DFT results

compound & case & functional & remark & ⁷⁵As isotropic hyperfine coupling constant a$_{iso}$ [MHz] & axial component T of the As-75 hyperfine tensor (A∥ = a$_{iso}$ + 2T) [MHz] \\
\hline
GaAs (gallium monoarsenide) & vacancy–hydrogen complex (Va$_\text{Ga}$–H$_\text{i}$), charge 0, spin 1, about Cs symmetry, nucleus: As with 4 Ga at 2.45 to 2.48 Å, 4.08 Å from the atom with the most spin, mean of 2 alike & DFT-HSE06 & the ground state is unsure; the isotropic part lacks core polarization; in a test radical the isotropic part was over 25% off the all-electron value & 13.3 & 8.76 \\